Task: estimate the PET-OMat-S (machine-learned potential) result for orthorhombic Rh1 Ta6 Zr2 (space group No. 71).
Answer: transverse speed of sound in a polycrystal 1.499 km/s and elastic Debye temperature 191.0 K

Task: estimate the EAM (force field) result for monoclinic Au1 Co2 Ni6 Pd5 (space group No. 5).
Answer: transverse speed of sound in a polycrystal 2.030 km/s and elastic Debye temperature 289.8 K

Task: estimate the PET-OMAD-S (machine-learned potential) result for rhombohedral Al6 Hf1 Sc3 Zn2 (space group No. 160).
Answer: transverse speed of sound in a polycrystal 3.685 km/s and elastic Debye temperature 470.6 K

Task: estimate the PBEsol result for Rb2K2AuBr2Cl (space group P2/m).
Answer: transverse speed of sound in a polycrystal 1.410 km/s and elastic Debye temperature 140.7 K

Task: estimate the MACE-MPA-0 (machine-learned potential) result for monoclinic Co1 Ir1 Mn2 Ni5 (space group No. 8).
Answer: transverse speed of sound in a polycrystal 3.025 km/s and elastic Debye temperature 440.3 K

Task: estimate the PET-OMat-S (machine-learned potential) result for monoclinic C1 Co8 N3 (space group No. 12).
Answer: transverse speed of sound in a polycrystal 3.679 km/s and elastic Debye temperature 586.1 K

Q: What does PET-OMat-S (machine-learned potential) give for Bi4MoWO12 (space group C2)?
A: The transverse speed of sound in a polycrystal is 2.201 km/s and the elastic Debye temperature is 298.2 K.

Task: estimate the SevenNet-l3i5 (machine-learned potential) result for rhombohedral Al7 Nb5 Ta1 (space group No. 160).
Answer: transverse speed of sound in a polycrystal 3.019 km/s and elastic Debye temperature 395.7 K

Task: estimate the MACE-MPA-0 (machine-learned potential) result for monoclinic Cu4 Ge1 Se6 Si1 (space group No. 8).
Answer: transverse speed of sound in a polycrystal 1.994 km/s and elastic Debye temperature 238.2 K

Q: What does PBEsol give for triclinic Cd2 Ge1 P1 Sb3 Sn1 (space group No. 1)?
A: The transverse speed of sound in a polycrystal is 1.958 km/s and the elastic Debye temperature is 209.5 K.

Q: What does SevenNet-0 (machine-learned potential) give for monoclinic Ca2 S1 Se3 Sr4 Te2 (space group No. 12)?
A: The transverse speed of sound in a polycrystal is 2.215 km/s and the elastic Debye temperature is 232.2 K.

Q: What does r2SCAN give for monoclinic Fe1 Ir1 Ta2 V4 (space group No. 6)?
A: The transverse speed of sound in a polycrystal is 3.105 km/s and the elastic Debye temperature is 426.2 K.

Q: What does PBEsol give for trigonal Ag2 Co1 Cu3 (space group No. 164)?
A: The transverse speed of sound in a polycrystal is 2.344 km/s and the elastic Debye temperature is 332.3 K.

Q: What does PBEsol give for monoclinic Cu2 In2 S3 Se2 Zn1 (space group No. 8)?
A: The transverse speed of sound in a polycrystal is 2.235 km/s and the elastic Debye temperature is 267.6 K.

Q: What does EAM (force field) give for monoclinic Co8 Cu1 Ni1 Pd1 (space group No. 8)?
A: The transverse speed of sound in a polycrystal is 2.523 km/s and the elastic Debye temperature is 373.0 K.

Q: What does MACE-MPA-0 (machine-learned potential) give for tetragonal Co8 Cu4 Ni1 Pd2 Pt1 (space group No. 139)?
A: The transverse speed of sound in a polycrystal is 2.849 km/s and the elastic Debye temperature is 412.2 K.

Task: estimate the r2SCAN result for Ti4TaFe5 (space group P4/mmm) (remark: doubtful).
Answer: transverse speed of sound in a polycrystal 3.128 km/s and elastic Debye temperature 424.4 K

Q: What does SevenNet-0 (machine-learned potential) give for orthorhombic Co1 Fe3 Ni12 (space group No. 38)?
A: The transverse speed of sound in a polycrystal is 2.605 km/s and the elastic Debye temperature is 392.5 K.

Task: estimate the MEAM (force field) result for FeCo2Ni5 (space group Cmmm).
Answer: transverse speed of sound in a polycrystal 3.188 km/s and elastic Debye temperature 475.1 K

Task: estimate the EAM (force field) result for FeCu3PtPd4 (space group Fmm2).
Answer: transverse speed of sound in a polycrystal 2.040 km/s and elastic Debye temperature 287.4 K

Task: estimate the EAM (force field) result for monoclinic Co4 Cu1 Ni2 Pt3 (space group No. 8).
Answer: transverse speed of sound in a polycrystal 1.971 km/s and elastic Debye temperature 289.9 K

Task: estimate the PBEsol result for FeBi2 (space group I4/mcm).
Answer: transverse speed of sound in a polycrystal 1.496 km/s and elastic Debye temperature 178.2 K

Task: estimate the PBEsol result for tetragonal Fe1 Mn4 Ni4 Pt1 (space group No. 83).
Answer: transverse speed of sound in a polycrystal 2.533 km/s and elastic Debye temperature 368.2 K

Task: estimate the r2SCAN result for triclinic As2 S1 Se3 Sr1 (space group No. 1).
Answer: transverse speed of sound in a polycrystal 1.451 km/s and elastic Debye temperature 157.4 K

Task: estimate the PET-OMat-S (machine-learned potential) result for monoclinic As4 Co1 Fe1 Rh2 (space group No. 9).
Answer: transverse speed of sound in a polycrystal 2.696 km/s and elastic Debye temperature 366.3 K

Q: What does r2SCAN give for monoclinic Ba3 Hf2 P6 Zr1 (space group No. 12)?
A: The transverse speed of sound in a polycrystal is 2.868 km/s and the elastic Debye temperature is 325.0 K.

Task: estimate the MACE-MPA-0 (machine-learned potential) result for MnCo2NiPt4 (space group Fmm2).
Answer: transverse speed of sound in a polycrystal 2.168 km/s and elastic Debye temperature 301.9 K

Q: What does PET-OMat-S (machine-learned potential) give for Sc3Mn2IrSn2Ge (space group Pm)?
A: The transverse speed of sound in a polycrystal is 2.471 km/s and the elastic Debye temperature is 307.8 K.

Q: What does PET-MAD-S 1.6 (machine-learned potential) give for orthorhombic Ge1 Hf1 Si1 Ta2 (space group No. 26)?
A: The transverse speed of sound in a polycrystal is 2.768 km/s and the elastic Debye temperature is 358.1 K.

Q: What does PET-OMat-S (machine-learned potential) give for DyTi2In3Ga (space group Fmm2)?
A: The transverse speed of sound in a polycrystal is 2.333 km/s and the elastic Debye temperature is 280.5 K.

Q: What does SevenNet-0 (machine-learned potential) give for monoclinic C1 Hf4 O2 Zr2 (space group No. 12)?
A: The transverse speed of sound in a polycrystal is 1.885 km/s and the elastic Debye temperature is 251.8 K.

Q: What does PET-OMAD-S+D3(BJ) (machine-learned potential) give for La2P2SeS (space group Pnma)?
A: The transverse speed of sound in a polycrystal is 2.158 km/s and the elastic Debye temperature is 253.7 K.